Crystal, Symmetry, Case, Functional, Remark, Result
Ge3Sn2S5Se5, P3m1, -, rVV10, -, B0 36 GPa
V3W5, No. 229, -, r²SCAN, without LO-TO splitting, highest-frequency Γ mode without LO–TO splitting 304 1/cm
Hf4CN2, No. 139, -, PBEsol, -, ΔEf -1.4 eV atom⁻¹
Sc3CoAl3Sn2, No. 189, on the lattice of Sc3CoAl3Ge2, PBEsol, -, bulk resistivity at room temperature 23 μΩ·cm